We ran DFT (r2SCAN) on strontium bromide in P4_2/mnm (remark: without LO-TO splitting) and found that its highest Γ-point phonon frequency is 146 cm-1.
We ran hybrid DFT (HSE06) on Hf4AsGeN2 in P-6m2 (on the lattice of Hf4AuGeN2) and found that its N(E) within ~0.2 eV of EF is 0.294 states/eV per atom.
We ran SCAN on ZrTiCo2Si2 in Imma (remark: doubtful: it includes the strain energy of another functional's geometry) and found that its E_form is -0.77 eV atom⁻¹.
We ran AM05 on D019 Ni3In ((11-20) biaxial strain, ε = +1.5%) and found that its N(E) within ~0.2 eV of EF is 1.206 states/eV per atom, its spin polarization around the Fermi energy is -35.89 % and its largest single-site spin moment (m_max) is 0.174 μB.